DFT results

With LAK on r2SCAN geometries, we obtain for an O atom (bonded to 1 In and 3 Zn at 1.94 to 2.19 Å) in non-crystalline In-Zn oxide of metal composition In:Zn = 1:3 (defect-free quenched configuration #3) (remark: such values missed their lab check; a learned potential made the glass; the sign means little, as η is near 1) a quadrupole coupling C_Q of ¹⁷O of -1.10 MHz.
Calculations on the gas-phase ion-pair formation e⁻ + BH(OEt) → B(OEt)⁺ + H⁻ + e⁻ with ωB97M-V//ωB97X-D3(BJ) (remark: not checked against measurements) yield a thermochemical threshold energy at 0 K of 10.31 eV.
Calculations on intact Zn–O bond near the amorphous Al2O3/amorphous InGa3Zn2O8 interface (1.6 Å into the amorphous InGa3Zn2O8 from interface 1, total charge 0, reaction: Zn-O + H2 → Zn-H + H-O) with r2SCAN (remark: one path at one site in one model; only H's modes are counted; not checked against measurements) yield a zero-point correction to the forward barrier (with hydrogen) of -0.051 eV, a zero-point correction to the forward barrier (with deuterium) of -0.036 eV, a zero-point correction to the reverse barrier (with hydrogen) of -0.102 eV, a zero-point correction to the reverse barrier (with deuterium) of -0.072 eV, a zero-point correction to the reaction energy (with hydrogen) of 0.052 eV and a zero-point correction to the reaction energy (with deuterium) of 0.037 eV.
With LC-ωPBE-D3(BJ)/SMD//B3LYP-D4 with no outer waters and a literature proton hydration energy, we obtain for the aqueous equilibrium [RuF(OH)(H2O)4]²⁺ ⇌ [RuF(OH)2(H2O)3]⁺ + H⁺ (remark: the same calculation in ωB97M-V/SMD missed its lab check; the method's mean absolute error on like measurements is 4.1 log units) a pKa at 25 °C of -6.5.